| Compound | Case | Theory | Remark | Transition level above valence band of Si0.5Ge0.5 (0/-2) [eV] |
|---|---|---|---|---|
| silicon vacancy near the interface of SiO₂ with the (001) surface of relaxed Si₀.₅Ge₀.₅ | 4.9 Å into the Si0.5Ge0.5 from interface 2, at a site bonded to 2 Ge + 2 Si | r2SCAN meta-GGA | one site in one model; the defect moves or rebonds away from this site; its rebonding leaves an atom further out short of a bond; the same calculation in HSE06 missed its lab check | 0.03 |